{"formula": "ThSiO4", "sg": "I41/a", "case": "gap: HSE06, wavelength: 589, thickness: 500", "xc": "an independent-particle absorption spectrum (r2SCAN, shifted to HSE06's gap)", "calculated energy of the absorption threshold above the fundamental gap [eV]": 0.10, "refractive index at 589 nm": 1.90, "Δn at 589 nm": 0.017, "measured": "ThSiO4 (tetragonal, I41/amd): refractive index = 1.8 (single value listed)"}
{"formula": "CdTiSnSe4Br2", "sg": "P3m1, trigonal", "xc": "r2SCAN+rVV10", "bulk elastic modulus [GPa]": 30}
{"formula": "Be3PoTe2", "sg": "Imm2, orthorhombic", "xc": "Boltzmann equation in r2SCAN+rVV10", "coherence fraction κ_C/(κ_P + κ_C) at 300 K from r2SCAN BTE calculations [%]": 0.17, "κ_L anisotropy (max/min) at 300 K from the r²SCAN phonon BTE": 1.49, "minimum over directions of the lattice thermal conductivity κ_l at 300 K from r2SCAN Boltzmann transport [W/m·K]": 30.26, "mean relative phonon linewidth at 300 K (BTE, r2SCAN) [%]": 0.30, "average lattice thermal conductivity at 300 K (r2SCAN+rVV10) [W/m·K]": 35.7}
{"formula": "MgZn2As2", "sg": "I41/acd, tetragonal", "xc": "r2SCAN+rVV10", "average volume per atom [Å³ per atom]": 21.0}